First-principles data

At the r2SCAN level, a Sc$_{\mathrm{Hf}}$-Ta$_{\mathrm{Hf}}$ pair in ferroelectric orthorhombic HfO$_2$ (remark: some electrons of Sc_Hf–Ta_Hf(-5) may be the host's own; Sc_Hf–Ta_Hf(-5) may not be converged; some electrons of Ta_Hf(-4) may be the host's own) shows a binding energy (Sc$_{\mathrm{Hf}}$[1−] + Ta$_{\mathrm{Hf}}$[4−] -> (Sc$_{\mathrm{Hf}}$–Ta$_{\mathrm{Hf}}$)[5−], positive means attraction) of -0.48 eV.

At the PBE0 level, a F$_{\mathrm{O}}$-N$_{\mathrm{O}}$ pair in baddeleyite (ZrO$_2$) shows a binding energy (F$_{\mathrm{O}}$[1+] + N$_{\mathrm{O}}$[2+] -> (F$_{\mathrm{O}}$–N$_{\mathrm{O}}$)[3+], positive means attraction) of -0.23 eV, a binding energy (F$_{\mathrm{O}}$[1+] + N$_{\mathrm{O}}$[1−] -> (F$_{\mathrm{O}}$–N$_{\mathrm{O}}$)[0], positive means attraction) of 0.31 eV and a binding energy (F$_{\mathrm{O}}$[0] + N$_{\mathrm{O}}$[1−] -> (F$_{\mathrm{O}}$–N$_{\mathrm{O}}$)[1−], positive means attraction) of 0.19 eV.

According to r2SCAN, a F$_{\mathrm{O}}$-N$_{\mathrm{O}}$ pair in zircon-type ZrSiO$_4$ (remark: F_O–N_O(+5) may not be converged; the host may rearrange around F_O–N_O(+5); the host may rearrange around N_O(+4)) has a binding energy (F$_{\mathrm{O}}$[1+] + N$_{\mathrm{O}}$[4+] -> (F$_{\mathrm{O}}$–N$_{\mathrm{O}}$)[5+], positive means attraction) of -0.82 eV.

According to r2SCAN, a Mg$_{\mathrm{Ga}}$-Mg$_{\mathrm{Ga}}$ pair in β-Ga$_2$O$_3$ (C2/m, #12) has a binding energy (Mg$_{\mathrm{Ga}}$[0] + Mg$_{\mathrm{Ga}}$[0] -> (Mg$_{\mathrm{Ga}}$–Mg$_{\mathrm{Ga}}$)[0], positive means attraction) of -0.12 eV, a binding energy (Mg$_{\mathrm{Ga}}$[1−] + Mg$_{\mathrm{Ga}}$[0] -> (Mg$_{\mathrm{Ga}}$–Mg$_{\mathrm{Ga}}$)[1−], positive means attraction) of -0.07 eV and a binding energy (Mg$_{\mathrm{Ga}}$[1−] + Mg$_{\mathrm{Ga}}$[1−] -> (Mg$_{\mathrm{Ga}}$–Mg$_{\mathrm{Ga}}$)[2−], positive means attraction) of -0.46 eV.

At the HSE06 level, Sb on Sn's site next to Sb on Sn's site in rutile SnO2 (P42/mnm) shows a binding energy (Sb$_{\mathrm{Sn}}$[1+] + Sb$_{\mathrm{Sn}}$[1+] -> (Sb$_{\mathrm{Sn}}$–Sb$_{\mathrm{Sn}}$)[2+], positive means attraction) of -0.37 eV.

At the HSE06 level, interstitial O next to interstitial O in diamond cubic Si (Fd-3m) shows a binding energy (Fermi energy at the valence band edge, positive means attraction) of 0.39 eV, a binding energy (Fermi energy at mid-gap, positive means attraction) of 0.39 eV, a binding energy (Fermi energy at the conduction band edge, positive means attraction) of 0.39 eV and a binding energy (neutral defects, positive means attraction) of 0.39 eV.

According to HSE06, Bi on Ge's site next to C on Ge's site in diamond-cubic Ge (Fd-3m) has a binding energy (Bi$_{\mathrm{Ge}}$[1+] + C$_{\mathrm{Ge}}$[0] -> (Bi$_{\mathrm{Ge}}$–C$_{\mathrm{Ge}}$)[1+], positive means attraction) of 0.04 eV, a binding energy (Bi$_{\mathrm{Ge}}$[1+] + C$_{\mathrm{Ge}}$[0] + e⁻ -> (Bi$_{\mathrm{Ge}}$–C$_{\mathrm{Ge}}$)[0], positive means attraction) of 0.34 eV and a binding energy (Bi$_{\mathrm{Ge}}$[1+] + C$_{\mathrm{Ge}}$[0] + 2 e⁻ -> (Bi$_{\mathrm{Ge}}$–C$_{\mathrm{Ge}}$)[1−], positive means attraction) of 0.44 eV.

At the HSE06 level, a Mg$_{\mathrm{In}}$-Zr$_{\mathrm{In}}$ pair in c-In$_2$O$_3$ (remark: the host may rearrange around Mg_In(+1)) shows a binding energy (Fermi level at the host's own trapped hole's level, positive means attraction) of -0.12 eV.

According to PBE0, a Ge$_{\mathrm{Al}}$-O$_{\mathrm{i}}$ pair in alpha-Al$_2$O$_3$ has a binding energy (Ge$_{\mathrm{Al}}$[1+] + O$_{\mathrm{i}}$[1+] -> (Ge$_{\mathrm{Al}}$–O$_{\mathrm{i}}$)[2+], positive means attraction) of -0.36 eV, a binding energy (Ge$_{\mathrm{Al}}$[1+] + O$_{\mathrm{i}}$[0] -> (Ge$_{\mathrm{Al}}$–O$_{\mathrm{i}}$)[1+], positive means attraction) of -0.15 eV, a binding energy (Ge$_{\mathrm{Al}}$[1+] + O$_{\mathrm{i}}$[2−] -> (Ge$_{\mathrm{Al}}$–O$_{\mathrm{i}}$)[1−], positive means attraction) of 0.92 eV and a binding energy (Ge$_{\mathrm{Al}}$[1−] + O$_{\mathrm{i}}$[2−] -> (Ge$_{\mathrm{Al}}$–O$_{\mathrm{i}}$)[3−], positive means attraction) of 0.07 eV.

At the HSE06 level, a Mg$_{\mathrm{Si}}$-P$_{\mathrm{Si}}$ pair in β-Si$_3$N$_4$ (P6$_3$/m, #176) (remark: some electrons of P_Si(-3) may be the host's own) shows a binding energy (Fermi energy at the conduction band edge, positive means attraction) of -1.94 eV.

According to HSE06, a B$_{\mathrm{Al}}$-Hf$_{\mathrm{Al}}$ pair in w-AlN has a binding energy (B$_{\mathrm{Al}}$[1+] + Hf$_{\mathrm{Al}}$[1+] -> (B$_{\mathrm{Al}}$–Hf$_{\mathrm{Al}}$)[2+], positive means attraction) of -0.18 eV, a binding energy (B$_{\mathrm{Al}}$[0] + Hf$_{\mathrm{Al}}$[1+] -> (B$_{\mathrm{Al}}$–Hf$_{\mathrm{Al}}$)[1+], positive means attraction) of 0.17 eV, a binding energy (B$_{\mathrm{Al}}$[0] + Hf$_{\mathrm{Al}}$[0] -> (B$_{\mathrm{Al}}$–Hf$_{\mathrm{Al}}$)[0], positive means attraction) of 0.42 eV and a binding energy (B$_{\mathrm{Al}}$[0] + Hf$_{\mathrm{Al}}$[1−] -> (B$_{\mathrm{Al}}$–Hf$_{\mathrm{Al}}$)[1−], positive means attraction) of 0.81 eV.

At the r2SCAN level, a La$_{\mathrm{Hf}}$-Y$_{\mathrm{Hf}}$ pair in HfZrO$_4$ (Pc, #7) (an ordered alloy) (remark: the host may rearrange around La_Hf–Y_Hf(+1); the host may rearrange around La_Hf(+1)) shows a binding energy (La$_{\mathrm{Hf}}$[1+] + Y$_{\mathrm{Hf}}$[0] -> (La$_{\mathrm{Hf}}$–Y$_{\mathrm{Hf}}$)[1+], positive means attraction) of 0.33 eV.

At the r2SCAN level, a Be$_{\mathrm{B}}$-Vac$_{\mathrm{B}}$ pair in hexagonal BN (remark: Be_B–v_B(-4) may not be converged; Be_B–v_B can rearrange into a lower defect; v_B(-3) may not be converged; v_B can rearrange into a lower defect) shows a binding energy (Be$_{\mathrm{B}}$[1−] + Vac$_{\mathrm{B}}$[3−] -> (Be$_{\mathrm{B}}$–Vac$_{\mathrm{B}}$)[4−], positive means attraction) of -1.49 eV.

According to HSE06, an Al$_{\mathrm{Si}}$-Y$_{\mathrm{Hf}}$ pair in zircon-type HfSiO$_4$ (remark: the host may rearrange around Al_Si–Y_Hf(+1)) has a binding energy (Fermi energy at the valence band edge, positive means attraction) of 0.56 eV.

At the HSE06 level, O on C's site next to O on C's site in 4H-SiC (P63mc) (remark: O_C–O_C(+4) may not be converged) shows a binding energy (O$_{\mathrm{C}}$[2+] + O$_{\mathrm{C}}$[2+] -> (O$_{\mathrm{C}}$–O$_{\mathrm{C}}$)[4+], positive means attraction) of -1.59 eV.

At the HSE06 level, a Ge$_{\mathrm{C}}$-S$_{\mathrm{C}}$ pair in C (Fd-3m, #227) shows a binding energy (Ge$_{\mathrm{C}}$[0] + S$_{\mathrm{C}}$[2+] -> (Ge$_{\mathrm{C}}$–S$_{\mathrm{C}}$)[2+], positive means attraction) of -0.75 eV, a binding energy (Ge$_{\mathrm{C}}$[0] + S$_{\mathrm{C}}$[1+] -> (Ge$_{\mathrm{C}}$–S$_{\mathrm{C}}$)[1+], positive means attraction) of -0.59 eV, a binding energy (Ge$_{\mathrm{C}}$[0] + S$_{\mathrm{C}}$[0] -> (Ge$_{\mathrm{C}}$–S$_{\mathrm{C}}$)[0], positive means attraction) of -0.21 eV and a binding energy (Ge$_{\mathrm{C}}$[0] + S$_{\mathrm{C}}$[1−] -> (Ge$_{\mathrm{C}}$–S$_{\mathrm{C}}$)[1−], positive means attraction) of 0.00 eV.